{"compound": "rock salt YSb", "method": "RPBE + Boltzmann transport with electron-phonon scattering", "remark": "the same calculation in r2SCAN missed its lab check on Hall coefficients for a constant mean free path; without dispersion, so weakly bound layers or chains may lie too far apart", "ordinary weak-field Hall coefficient at 295 K (negative if electron-like) [×10⁻¹⁰ m³/C]": 5.20, "phonon-limited Hall mobility at 295 K [cm²/(V s)]": 22}
{"compound": "formation of SiH3* and H* from SiH4* on the Co/Si-terminated CoSi(100) slab with Co preadsorbed at an areal density of 20.5 nm⁻²", "system": "supercell area of 1.17 nm²", "method": "harmonic transition-state theory on optB88-vdW//rev-vdW-DF2", "remark": "the same calculation in rev-vdW-DF2 missed its lab check on clean surfaces' barriers; it may split as it lands; the barrier may be too low, as DFT didn't follow the whole path", "log10 of the forward rate constant in s⁻¹ (200 °C)": 12.6, "log10 of the forward rate constant in s⁻¹ (300 °C)": 12.6, "log10 of the forward rate constant in s⁻¹ (400 °C)": 12.6}
{"compound": "bare Ru(0001)", "system": "reaction HfCl4 → HfCl3* + Cl* at a full inhibitor layer of methanethiol (bound by MeSH → CH3S* + ½ H2; 6.3 per nm²), 1.57 nm² cell, gas at 10 Pa", "method": "transition-state theory on optB88-vdW//r2SCAN+rVV10", "remark": "not checked against measurements; an unconfirmed saddle; the product can fall back, so it assumes a further step that takes 1 s; with estimated vibrations", "log10 of the net rate per site in s⁻¹, ignoring competing reactions (150 °C)": -7.5, "log10 of the net rate per site in s⁻¹, ignoring competing reactions (250 °C)": -8.6, "log10 of the net rate per site in s⁻¹, ignoring competing reactions (350 °C)": -9.3}
{"compound": "amorphous form of InGaZnO4", "system": "Ga atom (bonded to 4 O; 3.34 Å from the defect) at interstitial H (charge -1; as H on metal; nearest metals In at 1.9 Å, In at 2.0 Å, Ga at 3.2 Å, Ga at 3.3 Å and Ga at 3.4 Å)", "method": "DFT-r2SCAN", "remark": "such values missed their lab check; a learned potential made the glass; usually not the lowest form at this charge; includes a lasting rearrangement of the glass", "quadrupole coupling C_Q of ⁷¹Ga [MHz]": 20.2, "field-gradient asymmetry η": 0.86}
{"compound": "gaseous Zn(OH)", "method": "PBE0-D3(BJ)", "Zn-O distance (centre to ligand) [Å]": 1.813, "intrinsic atomic orbital charge on the central Zn [e]": 0.77, "Bader charge on the central Zn [e]": 0.61}
{"compound": "one Mn atom on suspended single-layer 1T-HfS2 with a closest-spaced pair of V_S, one per face", "system": "at the saddle point for penetration through the sheet", "method": "r2SCAN+rVV10", "distance from the sheet's mid-plane [Å]": 0.59, "Bader charge of Mn [e]": 0.08, "shortest Mn-S distance [Å]": 2.60, "shortest Mn-Hf distance [Å]": 2.65, "deformation energy of the sheet [eV]": 0.44}
{"compound": "amorphous In-Ga-Zn oxide (In:Ga:Zn = 1:2:1)", "system": "Ga atom (with a share of the trapped electrons; neighbours O at 1.84, 1.92 and 1.94 Å; nearest metal Ga at 2.47 Å; 1.61 Å from the defect) at an O vacancy (charge 0; the missing O was bonded to 3 Ga; nearest metals Ga at 1.6 Å, Ga at 1.6 Å, Ga at 2.4 Å, Ga at 3.2 Å and Zn at 3.4 Å)", "method": "DFT-r2SCAN", "remark": "not checked against measurements; a learned potential made the glass; with the core hole its sign may differ", "initial-state Ga 1s binding-energy shift (relative to its element's mean in the defect-free film) [eV]": 0.08, "initial-state Ga 1s binding-energy shift (relative to the same atom without the defect) [eV]": -0.18}
{"compound": "gaseous SiH3(tBu)⁺", "system": "doublet, cation of: (tert-butyl)silane", "method": "ωB97X-D3(BJ)", "Si-H distance (center to ligand) [Å]": 1.472, "Si-C distance (center to ligand) [Å]": 2.145, "C-Si-H angle [degrees]": 102, "H-Si-H angle [degrees]": 116}